{"formula": "CsAg2F5", "sg": "C2/c", "xc": "r²SCAN", "V/N [Å³/atom]": 18.5}
{"formula": "Bi3O3ClF2", "sg": "Aem2", "xc": "GGA-PBE", "V/N [Å³/atom]": 17.4}
{"formula": "GaSbO4", "sg": "Cmmm", "xc": "r²SCAN", "formation energy from the elements [eV atom⁻¹]": -1.79}
{"formula": "WReOs7Pd", "sg": "Amm2", "xc": "GGA-PBE", "V/N [Å³/atom]": 14.5}
{"formula": "VMn2SiB4", "sg": "Pmmm", "xc": "GGA-PBE", "largest local moment [Bohr magnetons]": 0.97, "saturation magnetization [T]": 0.34, "magnitude of the spin polarisation P at the Fermi energy [%]": 16, "energy of the lowest non-ferromagnetic order relative to the ferromagnetic state [meV per magnetic atom]": 1}
{"formula": "NaBiO2", "sg": "Cc", "xc": "r2SCAN+rVV10", "formation energy from the elements [eV atom⁻¹]": -1.49}
{"formula": "PtSc2MoO6", "sg": "Cmmm", "xc": "r²SCAN", "mass density [g/cc]": 6.79, "formation energy with respect to competing phases [meV/atom]": 334, "cohesive energy (E_coh) [eV atom⁻¹]": 6.10}
{"formula": "PbCuScS3", "sg": "Cmcm", "xc": "r²SCAN", "mass density [g/cc]": 5.71, "formation energy with respect to competing phases [meV/atom]": -1, "cohesive energy (E_coh) [eV atom⁻¹]": 4.49}
{"formula": "CdAlPS", "sg": "Pmm2", "xc": "r2SCANh", "formation energy from the elements [eV atom⁻¹]": -0.80}
{"formula": "AgBiS2", "sg": "Fd-3m", "xc": "HSE", "formation energy from the elements [eV atom⁻¹]": -0.26, "expt.": "AgBiS2 (phase not stated): formation enthalpy = -118.6 kJ/mol, or -0.3073 eV/atom (298 K, EMF)"}
{"formula": "TlCl", "sg": "Pnma", "xc": "r2SCAN+rVV10", "net magnetization [Bohr magnetons per atom]": 0.00}
{"formula": "CsNa3SiO4", "sg": "C2/c", "xc": "r²SCAN", "V/N [Å³/atom]": 14.5}
{"formula": "K2LiCrI6", "sg": "C2/m", "xc": "r2SCAN+rVV10", "mass density [g/cc]": 4.33, "cohesive energy (E_coh) [eV atom⁻¹]": 2.72, "Fermi-level density of states [per eV per atom]": 0.272}
{"formula": "TiWO4", "sg": "I4_1md", "xc": "r2SCAN+U", "mass density [g/cc]": 7.39, "formation energy with respect to competing phases [meV/atom]": 18}
{"formula": "Ni3SnP6", "sg": "P2/m", "xc": "r²SCAN", "formation energy from the elements [eV atom⁻¹]": -0.30}
{"formula": "L10 NiCu", "sg": "P4/mmm", "xc": "GGA-PBEsol", "formation energy from the elements [eV atom⁻¹]": 0.05}